{"formula": "Hf2ZrCoCu2Al3", "sg": "Amm2, orthorhombic", "case": "(110) facet, d_slab = 7.5 Å", "xc": "DFT-PBEsol", "WF [eV]": 3.99}
{"formula": "V4NiGa", "sg": "Cmmm, orthorhombic", "case": "(100) facet, d_slab = 3.9 Å", "xc": "DFT (LDA)", "WF [eV]": 4.66}
{"formula": "BaAuGe2", "sg": "Cmcm, orthorhombic", "case": "(001) facet, d_slab = 11.2 Å", "xc": "DFT-PBEsol", "WF [eV]": 3.45}
{"formula": "TiMnS4", "sg": "P2/m, monoclinic", "case": "two-dimensional structure, 2L", "xc": "r2SCAN+rVV10", "WF [eV]": 5.90}
{"formula": "Au2GaSn2", "sg": "Cmc2_1, orthorhombic", "case": "(010) facet, d_slab = 13.0 Å", "xc": "DFT-HSE06", "WF [eV]": 4.22}
{"formula": "NbWMn4", "sg": "P-3m1, trigonal", "case": "(10-10) facet, d_slab = 8.1 Å", "xc": "DFT-PBEsol", "WF [eV]": 4.31}
{"formula": "ScTeSe", "sg": "Cmcm, orthorhombic", "case": "(010) facet, d_slab = 21.7 Å", "xc": "DFT (LDA)", "WF [eV]": 6.32}
{"formula": "SrB2C2", "case": "slab cut parallel to the (100) plane, ~8 Å thick ({110} of the parent tetragonal lattice), outermost B replaced by Al", "xc": "DFT-r2SCAN", "WF [eV]": 4.14}